{"formula": "clean anatase TiO2(101)", "case": "surface Ti atom (bonded to 5 O, and to F of the adsorbate; 0.9 Å below the adsorbate-free surface's top heavy atom) beside intact adsorbed octafluorocyclobutane, adsorption density 0.86 nm⁻²", "xc": "HSE06 ΔSCF on r2SCAN+rVV10 geometries", "remark": "its lab check passed, but had no case like this; its calibration, in a metal, may not carry over; less sure for a transition metal in a compound", "core-level Ti 2p3/2 binding energy (from the vacuum level of the adsorbate-free surface, calibrated to one measured line) [eV]": 463.57}
{"formula": "bare (001) surface of C54-TiSi2", "case": "surface Ti atom (bonded to 7 Si, and to O and C of the adsorbate; level with the adsorbate-free surface's top heavy atom; one of 2 alike) beside intact adsorbed dicobalt hexacarbonyl tert-butylacetylene, adsorption density 0.64 nm⁻²", "xc": "PBEsol ΔSCF on r2SCAN+rVV10 geometries", "remark": "its lab check passed, but had no case like this; the thin slab distorts; the surface is metastable, as it has a lower form; partly dissociated, with a bond stretched by over 18%; its calibration, in a metal, may not carry over", "core-level Ti 2p3/2 binding energy (from the Fermi level, calibrated to one measured line) [eV]": 453.97}